Simulation summary

regular C-C bond with added H near the interface of SiO2 on the polar faces of 4H-SiC (model 4), 1.1 Å inside 4H-SiC from interface 1, SiO2/4H-SiC on the (0001) Si face by r2SCAN (remark: one site in one model; the passivant doesn't stay bonded at the defect; not checked against measurements) -> binding energy (positive if bound) relative to interstitial H 7.2 Å into the 4H-SiC (Fermi level at the VBM of 4H-SiC) 1.43 eV